{"compound": "tetragonal Zn₂SnGeAs₄", "space_group": "No. 82", "method": "r²SCAN", "strongest infrared line [cm-1]": 257, "strongest infrared line's intensity [km/mol]": 461, "total infrared intensity [km/mol]": 1218, "highest polar longitudinal frequency [cm-1]": 268}
{"compound": "tetragonal LiAlO₂", "space_group": "No. 141", "method": "r²SCAN", "strongest infrared line [cm-1]": 416, "strongest infrared line's intensity [km/mol]": 1511, "total infrared intensity [km/mol]": 2869, "highest polar longitudinal frequency [cm-1]": 860}
{"compound": "InGaVF6", "space_group": "P312", "method": "r2SCAN+U and HSE06", "strongest infrared line [cm-1]": 388, "strongest infrared line's intensity [km/mol]": 833, "total infrared intensity [km/mol]": 2126, "highest polar longitudinal frequency [cm-1]": 520}
{"compound": "monoclinic LiVSi₂O₆", "space_group": "No. 15", "method": "r2SCAN+U and HSE06", "strongest infrared line [cm-1]": 885, "strongest infrared line's intensity [km/mol]": 1535, "total infrared intensity [km/mol]": 8783, "highest polar longitudinal frequency [cm-1]": 1185}
{"compound": "triclinic Sr₃Ge₂B₆O₁₆", "space_group": "No. 2", "method": "r²SCAN", "strongest infrared line [cm-1]": 868, "strongest infrared line's intensity [km/mol]": 4168, "total infrared intensity [km/mol]": 21357, "highest polar longitudinal frequency [cm-1]": 1432}